Calculated properties

When the (1 1 0) ordered AgTe0.5S1.5 surface (Cmc2_1) (2 S termination above Ag, from the bulk band edges) is calculated with r2SCAN+rVV10, the ionization potential is 5.5 eV.
We ran DFT-HSE06 on the (001) surface of Ba7Ir6O19 (C2/m) (ending in Ba over O, from the bulk band edges) and found that its ionization potential is 3.4 eV.